Within r2SCAN, the (100) surface of Pd3Au7 (space group C2/m) is found to have a surface energy per unit area of 1.3 J/m2. Within r2SCAN, the (20-3) face of Bi5AgS8 (space group C2/m) is found to have a surface energy per unit area of 0.3 J/m2.